Calculated properties

We ran DFT (r2SCAN) on monoclinic RbN [C2/m] and found that its calculated bandgap is 0.43 eV.